cubic LaNaO$_6$Sn$_2$ in Fm$\bar{3}$m, at 12 gigapascals
functional: r²SCAN
shear modulus (Hill average): 111.0 GPa
Young's modulus (Hill average): 286.6 GPa
elastic constant C11: 434.6 GPa
elastic constant C12: 126.5 GPa
elastic constant C44: 88.87 GPa